Computed values

crystal  symmetry  case  functional  surface energy per unit area [J m⁻²]
Co2Ni7  P-31m  (0001) surface, ending in 3 Ni over Co2Ni  DFT-r2SCAN  2.0